DFT results

At the r2SCAN on HSE06 geometries level, P on O's site in beta-Ga2O3 in C2/m (charge +2, spin 1/2, on the O site with 3 Ga at a mean 1.91 Å, about C1 symmetry, nucleus: Ga with 5 O at 1.92 to 2.09 Å and 1 P at 2.38 Å, 2.38 Å from the atom with the most spin) (remark: this charge is never the stable one; the isotropic part lacks core polarization; in a test radical the isotropic part was over 25% off the all-electron value) shows a ⁶⁹Ga isotropic hyperfine coupling of 132 MHz and an anisotropic part (A∥ − a_iso)/2 of the ⁶⁹Ga hyperfine interaction of 13.0 MHz.
At the hybrid DFT (HSE06) level, oxygen substituting for nitrogen neighboring a vacant gallium site in wurtzite GaN (charge -1, spin 1/2, about C1 symmetry, nucleus: Ga with 4 N at 1.92 to 1.96 Å, 1.92 Å from the atom with the most spin) (remark: the isotropic part lacks core polarization) shows a ⁶⁹Ga isotropic hyperfine coupling of -101 MHz and an anisotropic part (A∥ − a_iso)/2 of the ⁶⁹Ga hyperfine interaction of 0.94 MHz.
At the hybrid DFT (HSE06) level, nitrogen substituting for oxygen neighboring a vacant indium site in ZnGaInO₄ in P2/m (Ga and Zn ordered in rows, charge 0, spin 1, on the In site with 6 O at a mean 2.19 Å and the O site with 1 Ga and 3 In at a mean 2.15 Å, about C1 symmetry, nucleus: Ga with 5 O at 1.86 to 2.09 Å, 4.49 Å from the atom with the most spin) (remark: the isotropic part lacks core polarization) shows a ⁶⁹Ga isotropic hyperfine coupling of -2.13 MHz and an anisotropic part (A∥ − a_iso)/2 of the ⁶⁹Ga hyperfine interaction of 0.18 MHz.